Simulation summary

1. zinc disulfate [P21, no. 4]: r²SCAN formation enthalpy -1.44 eV atom⁻¹
2. Sr3Fe2O5Br2 [I4/mmm]: r²SCAN+rVV10 crystal density 5.16 g/cc, decomposition energy (negative if stable) -23 meV per atom, cohesive energy per atom 5.21 eV atom⁻¹
3. K4SnSe4 [P-421c, no. 114]: GGA-PBE atomic volume 36.5 Å3/atom
4. Li3CrF6 [C2/m, no. 12]: r²SCAN+U atomic volume 10.3 Å3/atom
5. Na2LiRhH4 [I4/mmm, no. 139]: PBE0 formation enthalpy -0.39 eV atom⁻¹
6. CaSe·2H2O [P4mm], compare: mixture: LDA LDA equilibrium volume 10.41 Å3/atom, LDA-calculated formation enthalpy ΔH_f at 0 K -1.456 eV atom⁻¹
7. CoSbF6 [R-3]: r²SCAN+U atomic volume 14.5 Å3/atom
8. barium cerium niobate [C2/m, no. 12]: r²SCAN largest site-resolved magnetic moment 0.90 μB, J_s 0.07 T, absolute DOS spin polarization at E_F 80 %, energy gain of the FM state over the most stable alternative spin configuration 0.0 meV per magnetic atom
9. CsBiHgTe3 [Cmcm, no. 63]: r²SCAN+rVV10 atomic volume 37.2 Å3/atom
10. Cr3P3N8 [R-3m]: GGA-PBE magnetization M 0.00 μ_B/atom
11. Y2ScRhSe6 [P21/c]: r²SCAN crystal density 5.83 g/cc, decomposition energy (negative if stable) 79 meV per atom, cohesive energy per atom 4.93 eV atom⁻¹
12. LuY2CuS4 [P4/mmm, no. 123]: r²SCAN atomic volume 19.9 Å3/atom
13. Sr2HfGeO6 [P4/mbm, no. 127]: r²SCAN electronic part of the relative permittivity at the r²SCAN level 4.12
14. NbBeAlH8 [P-42m, no. 111]: r²SCAN crystal density 2.35 g/cc, decomposition energy (negative if stable) 245 meV per atom, cohesive energy per atom 2.84 eV atom⁻¹, N(E_F) 0.11 per eV per atom
15. TlLu(CO3)2 [P21/m, no. 11]: PBE0 calculated minimum direct band gap 6.12 eV, crystal density 5.44 g/cc, decomposition energy (negative if stable) 29 meV per atom
16. BiSnBr2 [P21/m, no. 11]: r²SCAN+rVV10 crystal density 5.96 g/cc, cohesive energy per atom 2.82 eV atom⁻¹
17. C2NS2Cl3 [P21/m]: r²SCAN+D4 magnetization M 0.00 μ_B/atom
18. ZnMoN2 [P-6m2]: r²SCAN calculated energy gap 0.00 eV
19. RbSiF5 [I4/mmm, no. 139]: r²SCAN+rVV10 atomic volume 14.5 Å3/atom
20. La2PoI2 [P-3m1]: vdW-DF-cx magnetization M 0.00 μ_B/atom
21. Cu2OCl2 [I41/amd, no. 141]: GGA-PBE formation enthalpy -0.55 eV atom⁻¹; vs measured: Cu2OCl2 (Fddd): formation enthalpy -90 kcal/mol (single crystal, 298 K)
22. CeNiPd6 [Fm-3m, no. 225]: r²SCAN crystal density 11.03 g/cc, decomposition energy (negative if stable) 58 meV per atom, cohesive energy per atom 4.57 eV atom⁻¹, N(E_F) 0.43 per eV per atom
23. HgGa4Sb4Se [R3m]: HSE magnetization M 0.00 μ_B/atom
24. RbCu3S3 [Pm-3n]: r²SCAN formation enthalpy -0.60 eV atom⁻¹